Calculated properties

When a surface Hf atom (bonded to 6 O, and to N of the adsorbate; 1.8 Å below the adsorbate-free surface's top heavy atom) beside intact adsorbed N2H4 on hydroxylated monoclinic HfO2(-111), with 2.3 terminal OH and 2.3 bridging OH per nm² (coverage 0.76 per nm²) is calculated with HSE06 ΔSCF on r2SCAN+rVV10 geometries (remark: its lab check passed, but had no case like this; less sure for a transition metal in a compound), the core-level Hf 4f7/2 binding-energy shift (relative to the substrate's own line) is 0.07 eV.